DFT results

Task: estimate the HSE06 hybrid DFT result for Al2Co2IrMn2Pt in P-4m2.
Answer: E_f -0.73 eV/atom